PET-MAD-S 1.6 (machine-learned potential) predicts that InGaAl2N4 in P3m1, trigonal has a formation energy of -0.94 eV per atom. RPBE gives MoSiC2 in P3m1, trigonal (remark: doubtful: it includes the strain energy of another functional's geometry) a formation energy of 0.21 eV per atom. LDA predicts that TiTaO4 in Cmmm, orthorhombic has a formation energy of -3.21 eV per atom. PBEsol gives Cu3ZnO4 in Pmm2 a formation energy of -0.71 eV per atom. PET-MAD-S 1.6 (machine-learned potential) gives ScPb2PTe6 in Fm-3m, cubic a formation energy of 0.00 eV per atom. PBE gives Ba2Au3Bi3O8 in R32 a formation energy of -1.00 eV per atom. SevenNet-l3i5 (machine-learned potential) gives CsCl-type TlI in Pm-3m, cubic a formation energy of -0.74 eV per atom. In experiments on TlI (Cmcm), the formation enthalpy is -31.1 kcal/mol (298 K). PBEsol gives La3ScO6 in R3, rhombohedral a formation energy of -3.49 eV per atom. optB88-vdW predicts that Zr5AuSn3 in P6_3/mcm, hexagonal (remark: doubtful: it includes the strain energy of another functional's geometry) has a formation energy of -0.53 eV per atom. PET-OMat-S (machine-learned potential) gives AuAgIn6 in R-3m a formation energy of 0.00 eV per atom. WC gives TiVGe2 in R-3m (remark: doubtful: it includes the strain energy of another functional's geometry) a formation energy of -0.24 eV per atom. LDA gives KLaZr2O6 in P4/mmm a formation energy of -3.60 eV per atom. SevenNet-l3i5 (machine-learned potential) predicts that PtNi3Al4 in Pm, monoclinic has a formation energy of -0.72 eV per atom. MACE-MPA-0 (machine-learned potential) gives Mn2RuPtSb2 in Pmn2_1, orthorhombic a formation energy of -0.06 eV per atom. PBEsol predicts that TiSi2O6 in C222, orthorhombic has a formation energy of -2.90 eV per atom. r²SCAN+D3(BJ) predicts that CdCl2 in P-3m1, trigonal has a formation energy of -1.41 eV per atom. When CdCl2 (R-3m) is measured, the formation enthalpy is -389 kJ/mol (298 K). optB88-vdW predicts that Fe4SeTe3 in P4mm, tetragonal (remark: doubtful: it includes the strain energy of another functional's geometry) has a formation energy of 0.05 eV per atom. AM05 gives GaAlO3 in R3c, rhombohedral a formation energy of -2.44 eV per atom. LDA gives PbSnAs2 in R3m, rhombohedral a formation energy of 0.08 eV per atom. PET-OMat-S+D3(BJ) (machine-learned potential) gives InGa3S4 in P3m1, trigonal a formation energy of -0.67 eV per atom. PBEsol gives Pb2ZrTiO6 in P4mm a formation energy of -2.48 eV per atom. PBEsol gives SnSiC2 in P3m1 a formation energy of 0.41 eV per atom. PET-OMAD-S+D3(BJ) (machine-learned potential) predicts that ScGaN2 in Pmc2_1, orthorhombic has a formation energy of -1.22 eV per atom. LDA predicts that ZrReS4 in P-6m2, hexagonal (remark: doubtful: it includes the strain energy of another functional's geometry) has a formation energy of -0.96 eV per atom.